HSE run on Ta8Rh [I4/mmm] finished: formation energy per atom = -0.20 eV per atom